DFT results

r²SCAN+rVV10 predicts that CsScSe2 [No. 166] has a density of 4.84 g/cm³, an energy above competing phases of -27 meV/atom and a cohesive energy of 4.45 eV/atom. a learned potential, on a structure that the potential relaxed and DFT didn't predicts that NiCd3 [No. 221] has a volume by a learned potential, on a structure that it relaxed and DFT didn't of 17.28 Å³ per atom, a formation energy by a learned potential, on a structure that it relaxed and DFT didn't of 0.022 eV per atom and an energy above rivals by a learned potential, on a structure that it relaxed and DFT didn't of 68 meV per atom. HSE06 predicts that Tl10Sr12O17 [P-3m1] has a volume of 20.0 Å³ per atom. r²SCAN gives Cu3OCl2 [No. 44] a largest atomic moment of 0.36 μB, a magnetisation of 0.12 T, a size of the spin polarisation at Fermi level of 63 % and a lead of parallel spins over the best other order of 5 meV per magnetic atom.